Computed values

| Formula | System | Method | Remark | Result |
|---|---|---|---|---|
| complex of one oxygen vacancy and 2 hydrogen atoms near the interface of orthorhombic-phase Hf0.5Zr0.5O2(100) on amorphous Al2O3 | at a depth of 0.0 Å in amorphous Al2O3 from interface 1 | DFT-HSE06 | one site in one model; the passivant doesn't stay bonded at the defect; its depth differs with its charge | net spin magnetic moment in charge state +3 1 Bohr magnetons; largest atomic Hirshfeld spin population, on Hf, charge state +3 0.41 Bohr magnetons |
| O vacancy with added H and Cl near the interface of nitrided SiO2 on the polar faces of 4H-SiC | 0.9 Å into the amorphous SiO2 from interface 1, the Si face, (0001), of 4H-SiC against nitrided SiO2 | DFT-HSE06 | one site in one model | net spin magnetic moment in charge state 0 0.00 Bohr magnetons |
| one Ge atom inserted into a silicon-rich a-SiN:H network containing 13% hydrogen | defect charge 0, ensemble average over cells | DFT-r2SCAN | the glass is a bond-switching model | net spin moment at the transition state of migration 0.0 Bohr magnetons; closest-atom distance from Ge in the transition-state configuration for migration 1.99 Å; saddle-point strain energy of the amorphous network during migration 3.06 eV |
| near-interface In_P in the Al2O3/In-terminated InP(001) system | 4.7 Å into the InP from interface 2, the lower cation-terminated (001) face of InP against Al2O3, at a site bonded to 4 In | DFT-HSE06 | one site in one model | net spin magnetic moment in charge state +4 0.00 Bohr magnetons; distance from the In atom to its nearest bonded neighbor, P, in the +4 charge state 2.623 Å; IAO charge on the indium atom (q = +4) 0.21 e |